Simulation summary

Task: estimate the PBEsol on HSE06 geometries result for a vacancy on the oxygen sublattice adjacent to a silicon-for-hafnium substitution in baddeleyite-type hafnium(IV) oxide (charge +1, spin 1/2, on the O site with 3 Hf at a mean 2.08 Å, about C1 symmetry, nucleus: Hf with 6 O at 2.02 to 2.24 Å, with the most spin) (remark: hardly checked against measurements for such a metal; this charge is never the stable one; the orbital term is left out, and may be large; the isotropic part lacks core polarization).
Answer: isotropic ¹⁷⁷Hf hyperfine coupling a 256 MHz and axial ¹⁷⁷Hf hyperfine coupling b (A∥ = a + 2b) 15.3 MHz